ωB97X-D3(BJ) gives the reaction of BCl3 with PH3 to form BCl2PH2 and HCl in the gas phase a B–P internuclear separation for the new bond in the first-listed product of 1.90 angstrom, a B-P Mayer BO (bond formed, product 1) of 1.21, a Hirshfeld charge of B in the first product of 0.10 e, a length of the newly formed H–Cl bond in the second product of 1.28 angstrom and a Mayer's bond order for the new hydrogen-chlorine bond in the second-listed product of 0.99.